Computed values

| crystal | space group | case | functional | remark | result |
|---|---|---|---|---|---|
| initially bare ZrN(100), after adsorbing 4.8 Br per nm² | - | reaction 1/2 Br2(g) → Br(surface), 0.84 nm² cell | RPBE//r2SCAN+rVV10 | not checked against measurements | mean reaction energy (from zero up to this coverage) -2.26 eV; mean reaction energy (from 2.4 per nm² up to this coverage) -2.06 eV |
| the reaction Pt(CH3)3(Cp)* → Pt(CH3)2(Cp)* + CH3* on Si-terminated PtSi(011) (axes b < a < c) precovered with 2.5 H per nm² | - | 1.58 nm² cell | RPBE//rev-vdW-DF2 | any barrier to entering the layer is left out; only an estimate, as no saddle converged | energy of the transition state relative to the gas-phase reactant 0.82 eV |
| diffusion of the pair of substitutional Mn and a vacancy on Si sites along the Σ11 (113)[1-10] symmetric tilt grain boundary in fluorite NiSi2 | - | - | RPBE | not checked against measurements | segregation energy from the same defect in bulk NiSi2 (negative if bound) -0.86 eV |
| Ir(111)-(2×2) with 0.25 ML of O in fcc sites | - | Cl atom (bonded to Ir of the surface) of reacted SOCl2 (split into ClOS (on Ir and O) and Cl (on Ir)), θ = 0.98 nm⁻² | RPBE ΔSCF on r2SCAN+rVV10 geometries | other products may be lower | core-level Cl 2p3/2 binding energy (from the Fermi level, calibrated to one measured line) 197.62 eV |
| amorphous SiO2 bearing 4.1 OH groups per square nanometer | - | Ti atom (in Br2Ti; bonded to 2 Br, and to 2 O of the surface) of the adsorbed product of the step O-H* + O-TiBr3* → (O)2TiBr2* + HBr (earlier: TiBr4 binds at O-H and loses Br as HBr), θ = 0.69 nm⁻² | HSE06 ΔSCF on r2SCAN+rVV10 geometries | its lab check passed, but had no case like this; one small patch, and a learned potential made the glass; the surface is metastable, as it has a lower form; its calibration, in a metal, may not carry over; the product may have lower forms; less sure for a transition metal in a compound | core-level Ti 2p3/2 binding energy (from the vacuum level of the adsorbate-free surface, calibrated to one measured line) 463.83 eV |
| Al3Hf | I4/mmm | free-standing 0.56 nm diameter [110] nanowire, D022 structure, 8 atoms per repeat, as Al6Hf2 | RPBE on rescaled r2SCAN geometries | not checked against measurements; partly reconstructed from the ideal cut | excess energy over the bulk crystal (0 K) 1.202 eV/atom; excess energy per nominal surface area (0 K) 1.54 J/m² |
| silicon carbodiimide nitride (Si2CN4) | No. 41 | Ag-on-Si substitution | DD-RSH-CAM | less sure for a partly filled d or f shell | transition level above valence band (-2/-3) 4.35 eV; transition level below conduction band (-2/-3) 3.11 eV |
| amorphous In-Ga oxide (In:Ga = 1:2) | - | O atom (neighbours Ga at 1.84 Å (which has 4 O), Ga at 1.89 Å (4 O), In at 2.35 Å (6 O), In at 2.54 Å (3 O); 3.66 Å from the defect) at an O vacancy holding one H (charge -1; as H on metal; the missing O was bonded to 1 In and 3 Ga; nearest metals Ga at 1.7 Å, Ga at 1.9 Å, Ga at 2.2 Å, In at 2.5 Å and Ga at 3.4 Å) | r²SCAN | not checked against measurements; a learned potential made the glass; it may ionize in a larger cell; metals trap two of the electrons, and in HSE06 such forms are almost never as stable as charge +1; without the cell's charged background, about 0.2 eV higher per unit of positive charge; with the core hole its sign may differ | initial-state O 1s binding-energy shift (relative to its element's mean in the defect-free film) 0.17 eV; initial-state O 1s binding-energy shift (relative to the same atom without the defect) -0.68 eV |
| cubic boron arsenide | No. 216 | H interstitial adjacent to a Si-on-As substitution, charge 0, Cs symmetry, local vibrational mode: the 4th highest of 9 | r²SCAN | - | share of the mode's kinetic energy (on a B 2.00 Å from the defect's Si) 0.29; share of the mode's kinetic energy (on a B 1.98 Å from the defect's Si, the higher in share of 2 such) 0.24; share of the mode's kinetic energy (on a B 1.98 Å from the defect's Si, the lower in share of 2 such) 0.22; share of the mode's kinetic energy (on the defect's Si) 0.17 |
| amorphous Al2O3 with 7.2 OH per nm² | - | band of the bend of OH bonded to Al (mixed with the Al-O stretch of OH bonded to Al; motion of the slab's own bonds; the higher in wavenumber of 2 such; one mode per cell) at the reacting site before the step O-H* + HfCl4 → O-HfCl3* + HCl, 1.1 nm² cell | GGA-PBEsol | such values missed their lab check in r2SCAN+rVV10; one small patch, and a learned potential made the glass; other bonds also changed, which the equation doesn't show | harmonic wavenumber 727 cm-1 |
| hydroxylated monoclinic HfO2(001) slab carrying 7.6 bridging OH groups per square nanometer | - | band of the O-H stretch of OH bonded to two Hf and Mo (one mode per cell) at the reacting site after the step O-H* + MoO2Cl2 → O-MoO2Cl* + HCl, A_cell = 1.1 nm² | r2SCAN+rVV10 | such values missed their lab check in r2SCAN+rVV10; the product may have lower forms | harmonic wavenumber 3743 cm-1; anharmonic wavenumber (Morse estimate) 3554 cm-1; harmonic wavenumber with D in place of H 2725 cm-1 |
| single adsorbed gold atom on (100)-oriented copper strained 3% in biaxial tension | - | - | GGA-PBEsol | not checked against measurements | hopping diffusion barrier in the easiest direction 0.676 eV; barrier for exchange with a surface atom 0.673 eV |
| amorphous mixed oxide of indium, gallium and zinc in the atomic proportions 2:1:2 | - | In atom (bonded to 5 O; 3.85 Å from the defect) (the lower in shift of 2 such) at an O vacancy holding one H (charge +1; as H on metal; the missing O was bonded to 2 In and 1 Ga; nearest metals In at 2.0 Å, Ga at 2.0 Å, In at 2.1 Å, Ga at 3.2 Å and Zn at 3.6 Å) | r²SCAN | not checked against measurements; a learned potential made the glass; includes a lasting rearrangement of the glass; without the cell's charged background, about 0.2 eV higher per unit of positive charge; with the core hole its sign may differ | initial-state In 1s binding-energy shift (relative to its element's mean in the defect-free film) -0.35 eV; initial-state In 1s binding-energy shift (relative to the same atom without the defect) -0.14 eV |
| unsupported (100) nanosheet comprising 6 cationic layers of orthorhombic Pca21-HfO2 | - | 1×2 surface supercell, polar axis c, bare, 1 Zr on the Hf sublattice per 51 Å² cell, dopants in the middle layers | PBEsol on r2SCAN+rVV10 geometries | not checked against measurements | solution energy (taking up monoclinic ZrO2 and giving off monoclinic HfO2) -0.012 eV per Zr; magnitude of the change on doping in the vacuum-level step 0.03 eV |
| hydroxylated (001) surface of anatase TiO2 with 4.7 terminal OH groups per nm² | - | C atom (in C5H9N2, which has no bond to the surface; bonded to H, C and N; one of 2 alike) of reacted 1,3-dimethylimidazol-2-ylidene (turned into C5H9N2 (with H from the slab, with no bond to the surface)), θ = 0.78 nm⁻² | PBEsol ΔSCF on r2SCAN+rVV10 geometries | not checked against measurements; the real surface's full reconstruction is left out; other products may be lower | core-level C 1s binding-energy shift (relative to C bonded to H, C and N in gaseous IMe) 1.41 eV |
| amorphous GaZnO_x (Ga/Zn = 2/1) | - | O atom (of those within 4 Å) whose 1s level changes most at an O vacancy (charge +2) | HSE06 on r2SCAN geometries | such values missed their lab check; a learned potential made the glass; some sites include a lasting rearrangement of the glass | size of the quadrupole coupling C_Q of ¹⁷O (mean over the 9 sites where it's bonded to 3 Ga) 6.27 MHz; size of the quadrupole coupling C_Q of ¹⁷O (mean over the 3 sites where it's bonded to 3 Ga and 1 Zn) 3.83 MHz; size of the quadrupole coupling C_Q of ¹⁷O (mean over the 3 sites where it's bonded to 1 Ga and 3 Zn) 4.36 MHz |
| single Mn adatom at a type-A step edge (square microfacet) of Re(0001) | - | - | transition-state theory on r2SCAN+rVV10 | this method missed its lab check on barriers; functionals disagree on its spin | rate per path of descending the step by a hop (25 °C) 270000 s⁻¹; rate per path of descending the step by a hop (100 °C) 5.9e+06 s⁻¹; rate per path of descending the step by a hop (250 °C) 2e+08 s⁻¹; rate per path of descending the step by a hop (400 °C) 1.4e+09 s⁻¹ |
| β-Si3N4 | P63/m | Hf on Si's site next to a vacancy of N, on the N site with 3 Si neighbours at a mean 1.73 Å, net spin 0 μB at charge -1 and 1 μB at charge -2, in a metastable form at charge -2 | DD-r2SCAN + one-dimensional multiphonon theory with HSE06 coupling | other routes probably dominate; such values missed their lab check badly, and real capture can be far faster | direct multiphonon capture cross-section at 300 K (electron capture at charge -1) 1.2e-22 cm² |
| H loss from SiH2I2* to form SiHI2* and H* on the Si-terminated (111) facet of C54-type TiSi2 already bearing 8.8 Br adatoms per nm² | - | lateral cell area: 1.36 nm² | r2SCAN+rVV10//rev-vdW-DF2 | the same calculation in rev-vdW-DF2 missed its lab check on clean surfaces' barriers; the layer has a lower arrangement that the search missed; the barrier may be too high, as the path starts above the reactants' lowest state; the surface itself rearranges; counts from the reactant's rearranged layer; the top may be too high, as its layer is in a higher form than the reactant's; the search may have missed a lower arrangement of the layer; may include a further rebuilding of the surface; the layer is metastable | energy of the transition state relative to the gas-phase reactant 1.79 eV |
| a-InGaZnO4 | - | In atom (bonded to 5 O and 1 H; to 6 O without the defect; 1.90 Å from the defect) at interstitial H (charge -1; as H on metal; nearest metals Zn at 1.6 Å, In at 1.9 Å, Zn at 2.5 Å, Ga at 3.5 Å and Ga at 3.5 Å) | LAK on r2SCAN geometries | such values missed their lab check, which had only other elements; a learned potential made the glass; usually not the lowest form at this charge | quadrupole coupling C_Q of ¹¹⁵In 54 MHz |
| Ge interstitial in a-Zr41Si11N48 | - | geometry-optimized from the largest cavities, site average | PBEsol on r2SCAN geometries | not checked against measurements; a learned potential made the glass; an estimate, as the glass settled further at some sites | solution energy (against bulk Ge) -0.01 eV |
| rhodium (Rh) | No. 225 | Ti_Rh-C_i pair, supercell of 108 sites, pair distance 4.27 Å, 1 shared host neighbour, C with 6 neighbouring Rh | r²SCAN | not checked against measurements | binding energy (positive if they attract) 0.055 eV |
| an O vacancy near the interface of amorphous La2O3 on amorphous HfO2 | - | 1.2 Å into the amorphous La2O3 from interface 1, at a site bonded to 1 Hf + 3 La | HISS | one site in one model; includes a wider rearrangement of the stack; not converged with the cell's size; a lower structure may be missing; the same calculation in HSE06 missed its lab check | effective correlation energy U (charge +1) 0.22 eV |
| hexagonal lanthanum oxide | No. 164 | O interstitial adjacent to a Si-on-La substitution, charge -1, at a 4-fold site of O, C1 but nearly Cs symmetry, atom: the defect's Si, with 4 O as neighbours | r²SCAN | the structure may be metastable in r2SCAN | single-atom (Einstein) wavenumber (stiffest axis, with all other atoms held) 648 cm-1; single-atom (Einstein) wavenumber (middle axis, with all other atoms held) 596 cm-1; single-atom (Einstein) wavenumber (softest axis, with all other atoms held) 591 cm-1 |